{"compound": "aqueous cleavage of the Ge-O bond of Ge(GeH3)2(OH)-OGeH3 (a cluster model of germanium's native oxide) by acid hydrolysis with H3O⁺", "system": "3 additional explicit H₂O, etchant at 1 mol L⁻¹, associative reaction path", "method": "PBE0-D3(BJ)/SMD//B3LYP-D4", "remark": "this method missed its lab check", "Gibbs free energy barrier at 25 °C (largest rise from the reactants or any preceding minimum) [kJ/mol]": 34.0, "log10(k_Eyring/s⁻¹) per bond at 25 °C with 1 mol/L etchant": 6.8}
{"compound": "wet-etch step in which H3PO4 in water breaks the Ti-O bond of the TiO2 cluster model Ti(OH)F2-OTi(OH)3", "system": "3 addl. explicit H2O, 1 M etchant, alt. path (not lowest found), ligand association at the metal first", "method": "LC-ωPBE-D3(BJ)/SMD//B3LYP-D4", "remark": "this method missed its lab check; the metal has fewer neighbors than in many solids, so may react far more easily than its film; the metal may hold too few waters; ωB97M-V's barriers on metals are below measured ones; forms with a further bridge, which can be much lower, were left out", "Gibbs free energy barrier at 25 °C (largest rise from the reactants or any preceding minimum) [kJ/mol]": 57.6}
{"compound": "oxidation of the Si-Si linkage in SiH2(SiH3)-SiH3 (a molecular model of silicon) in aqueous media with H2O2 as the oxidant", "system": "2 extra explicit H2O, [etchant] = 1 M, multistep oxidation pathway", "method": "PBE0-D3(BJ)/SMD//B3LYP-D4", "remark": "this method missed its lab check", "Gibbs free energy barrier at 25 °C (largest rise from the reactants or any preceding minimum) [kJ/mol]": 122.0, "log10(k_Eyring/s⁻¹) per bond at 25 °C with 1 mol/L etchant": -8.6}
{"compound": "Si-Ge bond oxidation of the SiGe model cluster Si(GeH3)3-GeH3 by aqueous peroxyacetic acid/HF", "system": "3 additional explicit water molecules, 1 M preassociated etchant, single-step oxidation", "method": "ωB97M-V/C-PCM//B3LYP-D4", "remark": "this method missed its lab check; ωB97M-V's barriers for Ge and SiGe are far above those from measured etch rates", "Gibbs free energy barrier at 25 °C (largest rise from the reactants or any preceding minimum) [kJ/mol]": 129.3, "common logarithm of the transition-state theory (TST) rate per bond per second with 1 molar pre-associated etchant at 25 °C": -9.9}